compound & case & functional & remark & surface-normal component of the infrared intensity per cell [km/mol] \\
\hline
(101) surface of α-cristobalite SiO$_2$ with 4.9 Q³ silanols/nm² & band of the antisymmetric B-O stretch of OH bonded to B (one mode per cell) at the reacting site before the step B-O-H* + HfCl4 → B-O-HfCl3* + HCl (earlier: BCl3 binds at O-H and loses Cl as HCl, then H2O replaces the grafted group's Cl with OH, releasing HCl (twice)), 1.6 nm² cell & rev-vdW-DF2 & not checked against measurements & 9.7 \\